Simulation summary

formula & symmetry & system & theory & remark & r.m.s. atomic displacement √⟨u²⟩ relative to the lattice sites [Å] & maximum principal strain of any cell against the equal-volume ideal crystal, uncertainty up to 2 percentage points [%] \\
\hline
WC & P-6m2 & randomly placed Ti atoms on W sites, 11.8 per 100 lattice sites, or 24% of the W sites & GGA-PBEsol & - & 0.03 & 0.8 \\
dizirconium silicide (Zr$_2$Si) & I4/mcm, No. 140 & randomly placed Zr atoms on Si sites, defect-to-lattice-site ratio 6.2:100, corresponding to 19% of the silicon positions & GGA-PBEsol & - & 0.10 & 1.7 \\
ruthenium aluminide (RuAl) & Pm-3m, No. 221 & randomly placed Rh atoms on Ru sites, defect-to-lattice-site ratio 6.1:100, corresponding to 12% of the ruthenium positions & GGA-PBEsol & - & 0.01 & 0.1 \\
Rh & Fm-3m & randomly placed Ru atoms on Rh sites, 5.8 per 100 lattice sites & GGA-PBEsol & - & 0.01 & 0.1 \\
tungsten (W) & Im-3m, No. 229 & randomly placed Cl atoms on W sites, c = 3.0/100 per lattice site & GGA-PBEsol & - & 0.09 & 0.1 \\
Al3Ni & Pnma & randomly placed Al vacancies, 6.2 per 100 lattice sites, or 8% of the Al sites & GGA-PBEsol & the lattice partly rebuilt itself on relaxing; a cell changed shape, which a film might not allow; not fully relaxed & 0.73 & 12.6 \\
ruthenium (Ru) & P6$_3$/mmc, No. 194 & randomly placed V atoms on Ru sites, c = 12.0/100 per lattice site & GGA-PBEsol & - & 0.03 & 0.3 \\